La4Ti3O12 (space group R-3), point defect Mn_Ti (site 2 of 2), 1 out of 6 by BLYP (remark: doubtful: differences from other cells or methods may come from unequal k-meshes, smearings or other settings) -> largest spin moment on one atom 2.525 μB
LaPtPdIn (space group R3m), point defect Ag_In, 1 out of 8 by DFT-PBEsol -> substitution energy 0.86 eV
MnAu2Ag6 (space group C2/m) by r2SCAN+rVV10 -> density of states within about 0.2 eV of the Fermi level 0.298 states/eV per atom, largest spin moment on one atom 4.388 μB
Zr3As2, (001) film, ~10 Å thick, outermost Zr replaced by Hf by DFT-r2SCAN -> density of states within about 0.2 eV of the Fermi level 0.647 states/eV per atom
MoCoGe (space group Pnma) by DFT-PBEsol (remark: without LO-TO splitting) -> top optical phonon 330 cm-1
MgZrCo4 (space group F-43m), point defect In_Mg, 1 out of 4 by SevenNet-0 (machine-learned potential) -> substitution energy -0.01 eV
Ba6Au3AsP2 (space group Immm) by DFT-r2SCAN (remark: doubtful) -> hole mass (harmonic mean over directions) 0.258 m_e
Cs3AuO (space group P63/mmc) by vdW-DF3-opt1 -> calculated band gap 1.41 eV
Cd2HgSeTe2 (space group C2), As substituting for Te, 1 in 8 by DFT-HSE06 -> calculated widest gap near the Fermi level 0.695 eV, calculated gap between filled and empty levels 0.000 eV
Zr6Ti12O (space group R-3m), neutral point defect V_Ti (13-fold site), 38-atom cell, chemical potentials of the pure elements by r2SCAN+SOC (remark: doubtful: it includes the strain energy of another functional's geometry) -> defect formation energy 2.24 eV
PbO2 (space group Pnma), Sn substituting for Pb, 1 in 8 by DFT-r2SCAN -> substitution energy -2.25 eV
La3Al2 (space group P4/mbm), point defect Ga_Al, 12.5% Ga-doped by DFT-r2SCAN -> lattice constant a 8.116 Å, lattice constant c 4.756 Å, change in volume per atom -0.673 %